| compound | space group | functional | result |
|---|---|---|---|
| ScAl3O6 | P-3m1 | HSE06 | calculated energy gap 5.85 eV |
| NaAuRe<sub>2</sub>O<sub>8</sub> | I-4 | r2SCAN | average volume per atom 13.9 A^3/atom |